Computed values

1T-ZrSe2 in P-3m1
functional: r2SCAN+D4
magnetic moment: 0.00 μB/atom